At the binary-encounter-Bethe (BEB) theory on G0W0 levels//ωB97X-D3(BJ) level, gaseous SbHCl2 (name: dichlorohydridoantimony) (remark: not checked against measurements) shows an electron energy E_max at peak ionization cross section of 62 eV.
According to binary-encounter-Bethe (BEB) theory on G0W0 levels//ωB97X-D3(BJ), gaseous SbMe2(tBu) (name: (tert-butyl)dimethylantimony) (remark: not checked against measurements) has an electron energy E_max at peak ionization cross section of 66 eV.
According to binary-encounter-Bethe (BEB) theory on Hartree-Fock orbitals with an ωB97M-V threshold, gaseous GaMe3(thf) (name: trimethyl(tetrahydrofuran)gallium) (remark: not checked against measurements) has an electron energy E_max at peak ionization cross section of 76 eV.
According to binary-encounter-Bethe (BEB) theory on G0W0 levels//ωB97X-D3(BJ), gaseous SeMe(NEt2) (name: (diethylamido)(methyl)selenium) (remark: not checked against measurements) has an electron energy E_max at peak ionization cross section of 69 eV.
According to binary-encounter-Bethe (BEB) theory on G0W0 levels//ωB97X-D3(BJ), gaseous SiF2(NH2)2 (name: diaminodifluorosilane) (remark: not checked against measurements) has an electron energy E_max at peak ionization cross section of 92 eV.
At the binary-encounter-Bethe (BEB) theory on G0W0 levels//ωB97X-D3(BJ) level, gaseous SiCpMe (name: (cyclopentadienyl)(methyl)silicon) (remark: not checked against measurements) shows an electron energy E_max at peak ionization cross section of 66 eV.
At the binary-encounter-Bethe (BEB) theory on G0W0 levels//ωB97X-D3(BJ) level, gaseous InH2Me (name: dihydrido(methyl)indium) (remark: not checked against measurements) shows an electron energy E_max at peak ionization cross section of 71 eV.
At the binary-encounter-Bethe (BEB) theory on G0W0 levels//ωB97X-D3(BJ) level, gaseous AlCl2(dmp) (name: dichloro(3-dimethylaminopropyl)aluminium) (remark: not checked against measurements) shows an electron energy E_max at peak ionization cross section of 70 eV.